Computed values

formula, case, functional, remark, net W growth per cycle at 100 °C [atoms/nm²], net W growth per cycle at 200 °C [atoms/nm²], net W growth per cycle at 300 °C [atoms/nm²], net W growth per cycle at 400 °C [atoms/nm²]
"W(CO)₆ + O₂ + CH₃OH thermal ALD of W on an W(110) substrate, reactants dosed in the order listed", "doses: 10 Pa for 2 s then 100 Pa for 10 s then 100 Pa for 10 s, with 5 s purges", a mean-field microkinetic model on optB88-vdW//rev-vdW-DF2 (worse than guessing on published processes), "this model missed its lab check; the model has no sink for the precursor's carbon, so any that stays limits growth; saturation is unsure, as dense layers rebuild the surface; self-limited growth", 0.15, 0.23, 0.32, 0.40